[PBEsol on r2SCAN+rVV10 geometries] a (110) superlattice of perovskite SrTiO3 and CaTiO3, 1 and 3 cation planes in turn, stress-free, space group Pcc2, pseudocubic axes a ≤ b (remark: not checked against measurements): mean Born dynamical charge of titanium in the a direction = 6.76 e, mean Ti BEC along b = 6.76 e, average dynamical effective charge of titanium in the c direction = 6.05 e, mean Born dynamical charge of oxygen in the a direction = -3.08 e, mean O BEC along b = -3.08 e, average dynamical effective charge of oxygen in the c direction = -2.87 e
[GGA-PBEsol] lone Pt adatom on F/Si(111) with every first-layer Si atom bearing one F (remark: the same calculation in r2SCAN+rVV10 missed its lab check on metal adatoms; the adatom is metastable, as it's lower once it enters or rearranges the surface; it lies within the top layers, so is no ordinary adatom; an idealized termination): adsorption energy referenced to the isolated gas-phase atom (negative if bound) = -5.603 eV
[optB88-vdW//rev-vdW-DF2] elementary step *Al(Me-amd)I2 → *Al(Me-amd)I + *I on IrAl(110) (Al/Ir-terminated), Me-amd: N,N'-dimethylacetamidinate (remark: the same calculation in rev-vdW-DF2 missed its lab check; the barrier may be too low, as DFT didn't follow the whole path): transition-state energy referenced to the vapor-phase reactant = -2.50 eV
[RPBE//rev-vdW-DF2] reaction Ni(iPr-amd)2* → Ni(iPr-amd)* + iPr-amd* on Al-terminated Ni2Al3(10-11), iPr-amd: N,N'-diisopropylacetamidinate: E_TS − E_IS, with the adsorbed reactant as initial state = 0.47 eV, transition-state energy referenced to the vapor-phase reactant = -1.61 eV
[HSE] h-BN (space group P63/mmc), B on N's site next to Si on B's site, at the measured lattice, charge 0, spin 1/2, about Cs symmetry, nucleus: N with 3 B at 1.43 to 1.46 Å, 2.54 Å from the atom with the most spin, mean of 2 alike: a_iso(¹⁴N) = 1.81 MHz, nitrogen-14 anisotropic hyperfine parameter (A∥ − a)/2 = 1.33 MHz, net spin within the atom's Voronoi cell = 0.024 electrons, atomic s spin population ρ_s (PAW sphere) = 0.001 electrons, spin-up minus spin-down p occupation in the atom's PAW sphere = 0.015 electrons
[optB88-vdW on rev-vdW-DF2 geometries] hydroxylated α-Al2O3(0001), with 15.3 bridging OH per nm², ordered monolayer of the aminosilane C10H16F9NSi (O-H* + R-SiMe2(NMe2) → O-SiMe2R* + HNMe2, R = 1H,1H,2H,2H-perfluorohexyl) (remark: not checked against measurements; a small difference, which magnifies errors): grafting energy per additional molecule between grafting densities of 2.04 and 2.56 nm⁻² (negative = favourable) = -1.0 eV, grafting energy per additional molecule between grafting densities of 2.56 and 3.41 nm⁻² (negative = favourable) = 4.0 eV
[RPBE//r2SCAN+rVV10] β-Si3N4(10-10) with 4.5 NH2 and 4.5 NH per nm², after replacing 4.5 NH2 per nm² by F, reaction NH2(surface) + HF(g) → F(surface) + NH3(g), in-plane supercell area: 1.32 nm2 (remark: not checked against measurements): integral reaction energy at this coverage, averaged from zero coverage = -1.09 eV, mean differential reaction energy over the coverage step from 3.0 per nm² to this coverage = -0.98 eV
[r2SCAN+rVV10] O3 on 1 ML fcc-site H preadsorbed on Co(0001), associative (non-dissociative) adsorption at 1.19 nm⁻² (remark: at best metastable, as a reacted form is lower in r2SCAN+rVV10): adsorption-induced deformation energy of the surface = 1.20 eV, adsorbate deformation energy = 0.62 eV, interaction energy between the distorted adsorbate and distorted surface = -3.24 eV, adsorption energy contribution from nonlocal vdW correlation = -0.26 eV, ΔZPE of adsorption = 0.02 eV, maximum adsorbate vibrational wavenumber (harmonic approximation) = 997 cm⁻¹
[r2SCAN+rVV10//rev-vdW-DF2] HN(CH3)2(ads) → N(CH3)2(ads) + H(ads) on NiSi(010) (Ni/Si termination, b < a < c) (remark: not checked against measurements): reaction energy with each species adsorbed separately = -0.30 eV
[LC-ωPBE-D3(BJ)/SMD//B3LYP-D4] HF2⁻-mediated Ge–Si bond breaking with NH4⁺ participation in the SiGe model compound GeH(SiH3)(OH)-SiH3 in water, 3 more waters included explicitly, 1 mol dm⁻³ etchant with its components already associated, proceeds directly with no adduct (remark: this method missed its lab check): Gibbs free energy of the reactant complex relative to the separated reactants at 25 °C = 25.1 kJ mol⁻¹, G(TS) − G(separated reactants) for Ge–F bond making, Ge–Si bond breaking and 2 H transfers at 25 °C = 151.0 kJ mol⁻¹, G_rel of the product complex (25 °C, reference: infinitely separated reactants) = -4.7 kJ mol⁻¹
[harmonic transition-state theory on optB88-vdW//rev-vdW-DF2] reaction MoH2Cp2* → MoH2(cyclo[CCHCHCHCH])(Cp)* + H* on Mo(110) precovered with 4.6 NH per nm², periodic surface cell of 1.75 square nanometres (remark: the same calculation in rev-vdW-DF2 missed its lab check on clean surfaces' barriers; an adsorbate's ring lies on the surface, and has nearly left its metal; the barrier may be too high, as the path starts above the reactants' lowest state; may be too fast, as any rise to the separated fragments isn't counted): base-10 logarithm of the forward reaction rate constant in s⁻¹ at 200 °C = 0.9, base-10 logarithm of the forward reaction rate constant in s⁻¹ at 300 °C = 3.1, base-10 logarithm of the forward reaction rate constant in s⁻¹ at 400 °C = 4.7
[HSE] diamond-cubic Ge, gallium–vacancy pair (GaGe–VGe), S = 1/2 center of roughly Cs symmetry in charge state 0, lattice constants from experiment (remark: sensitive to the k-mesh): net unpaired spin on all gallium atoms combined = 0.00 electrons, net unpaired spin on all germanium atoms combined = 1.00 electrons
[B3LYP-D4/C-PCM] third intermediate in the aqueous oxidation of the Si-P bond of SiH2(OH)-PH2 (a cluster model of phosphorus-doped silicon) by H2SO5, 3 further explicit waters, etchant at 1 mol/L, its parts already together, multistep oxidation; at this point: adduct after the oxidant has split: Si-P bond distance (bond to the leaving group) = 2.682 Å
[r2SCAN-D4//ωB97X-D3(BJ)] the gas-phase ligand exchange Ni(EtCp)2 + Al(CH3)3 → Ni(EtCp)(CH3) + Al(EtCp)(CH3)2 (remark: not checked against measurements): enthalpy of the transition state at 298 K relative to the separated reactants for step 1 of 2 on the triplet pathway = 21.4 kJ mol⁻¹
[G0W0@ωB97X-D3(BJ)//ωB97X-D3(BJ)] gaseous ZnMe(O2CH), name: (formato)(methyl)zinc: ionization energy of occupied level 1, counted from the highest, degenerate levels grouped = 10.6 eV
[ωB97M-V/SMD//B3LYP-D4] H3PO4-assisted hydrolysis of the Si–Si bond in the silicon cluster model Si(SiH3)3-SiH3 in aqueous solution, microsolvated by 3 extra waters, 1 mol/L etchant, associative route (remark: this method missed its lab check): Gibbs free energy of the reactant complex relative to the separated reactants at 25 °C = 25.0 kJ mol⁻¹, free-energy difference at 25 °C (first intermediate, an adduct, minus separated reactants) = 156.8 kJ mol⁻¹, Gibbs free energy ΔG at 25 °C of the second transition state, in which the Si–Si bond breaks, referenced to infinitely separated reactants = 173.4 kJ mol⁻¹, Gibbs free energy of the second intermediate (bond cleaved, new group on the central atom) relative to the separated reactants at 25 °C = 162.1 kJ mol⁻¹, G_rel of the product complex (25 °C, reference: infinitely separated reactants) = -9.9 kJ mol⁻¹
[r²SCAN] amorphous gallium zinc oxide with an atomic Ga:Zn ratio of 2:1, O atom (bonded to 2 Ga and 1 Zn; to 2 Ga and 2 Zn without the defect; 2.99 Å from the defect) at an O vacancy holding one H (charge +1; as H on metal; the missing O was bonded to 2 Ga and 2 Zn; nearest metals Ga at 1.7 Å, Ga at 2.2 Å, Zn at 2.5 Å, Zn at 2.5 Å and Zn at 2.9 Å) (remark: not checked against measurements; a learned potential made the glass; without the cell's charged background, about 0.2 eV higher per unit of positive charge; with the core hole its sign may differ): initial-state O 1s binding energy relative to the average for oxygen in the defect-free film = -0.25 eV, defect-induced initial-state shift in the O 1s binding energy of the same atom = 0.14 eV
[transition-state theory on PBEsol with r2SCAN+rVV10's prefactor] isolated W atom adsorbed at the B-type ledge of Cu(111) (triangular microfacet geometry) (remark: the same calculation in r2SCAN+rVV10 missed its lab check on barriers; the adatom is metastable, as it's lower once it enters or rearranges the surface; functionals disagree on its spin): step-edge diffusion hop rate per path along the lower side of the step at 25 °C = 1.7e+06 s⁻¹, step-edge diffusion hop rate per path along the lower side of the step at 100 °C = 2.7e+07 s⁻¹, step-edge diffusion hop rate per path along the lower side of the step at 250 °C = 6.2e+08 s⁻¹, step-edge diffusion hop rate per path along the lower side of the step at 400 °C = 3.5e+09 s⁻¹
[r²SCAN] NTa (space group P-6m2, hexagonal), iridium atom occupying a nitrogen lattice site (IrN), Δμ_i ≤ 0 and vacancy E_f ≥ 0 as the only bounds on the rich limits, no limits from other compounds (remark: not checked against measurements): dissolution energy of Ir from bulk Ir (Ta-rich) = 7.80 eV, dissolution energy of Ir from bulk Ir (N-rich) = 10.45 eV
[LDA on r2SCAN+rVV10 geometries] Y in place of Hf at the 180° domain wall on (010) in polar orthorhombic (Pca21) HfO2, with the tetragonal pattern reversed and the polar layers in register, which is locally Pbca, at -2% biaxial strain across the polar axis, charge -1, defect at (0, 0, 0) of the non-polar parent's cell, one defect per 52 Å² of wall, wall moving with oxygen crossing the cation plane (remark: not checked against measurements; uncorrected for its images' field, which can attract the wall): migration barrier for the domain-wall step through the defect, easier direction = 0.819 eV, barrier to the wall stepping through the defect in the less favorable direction = 0.884 eV, ΔE_barrier for the DW to pass the defect, overall, easier direction = 0.879 eV, largest overall uphill energy for the domain wall to get past the defect, harder of the two directions = 0.912 eV
[HSE06-D3(BJ)//r2SCAN+rVV10 with a CCSD(T) cluster correction] α-cristobalite SiO2(101) with 4.9 single silanols per nm², reaction O-Si(SiCl3)Cl2* + glycol → O-Si(SiCl3)Cl(OCH2CH2OH)* + HCl (co-reactant's ligand exchange; following O-H* + Si2Cl6 → O-Si(SiCl3)Cl2* + HCl; the grafted Si is bonded to one O of the surface; SiCl3 = trichlorosilyl), 1.63 nm² cell (remark: not checked against measurements): reactant adsorption energy (negative if bound) = -0.99 eV, ΔE_rxn (separated reactants → separated products) = -0.41 eV, reaction energy ΔE_r before product desorption, referenced to the separated reactants = -0.86 eV, E_des of the gas-phase product = 0.45 eV
[r2SCAN ΔSCF on HSE06 geometries] Si3N4 on the polar faces of GaN, Si atom (bonded to 3 N at 1.73 to 1.77 Å and 1 Si at 2.63 Å; 1.3 Å from the defect's centre; 3.3 Å into the amorphous Si3N4 from the interface at the N face (000-1) of GaN) at an N vacancy (charge -1; 4.0 Å into the amorphous Si3N4 from the interface at the N face (000-1) of GaN) in a stack (remark: atoms' shifts narrowly missed their lab check; one small model of the interface; a bond of the stack has broken; the frozen core made Si's shifts 12% too large in test molecules): ΔE_B(Si 2p) referenced to the average line position inside the a-Si3N4 layer without the defect = -1.65 eV
[LAK on r2SCAN geometries] amorphous indium zinc oxide with an atomic In:Zn ratio of 5:1, O atom (bonded to 3 In; 2.98 Å from the defect) at an O vacancy (charge +2; the missing O was bonded to 3 In and 1 Zn; nearest metals Zn at 2.1 Å, In at 2.4 Å, In at 2.5 Å, In at 2.6 Å and In at 3.1 Å) (remark: such values missed their lab check; a learned potential made the glass): oxygen-17 quadrupolar coupling C_Q = 5.17 MHz
[TASK on r2SCAN geometries] Ga_Zn-doped Zn2SnO4 (P4122) at 12.5% site fraction, 3.1×10²¹ Ga/cm³, periodically repeated neutral dopants, site with 6 O neighbors and point symmetry 2, r2SCAN lattice constants of the pristine host, no SOC (remark: not checked against measurements; another form is close in energy, and other methods may prefer it): band velocity renormalization v/v_undoped at the Fermi surface (corrected for Brillouin-zone folding) = 1, fraction of spectral weight remaining in the unfolded band at the Fermi surface (FS) = 98 %, Ga-derived fraction of the band at the Fermi level E_F = 2.9 %, pre-doping band weight on the replaced atom at E_F = 1.6 %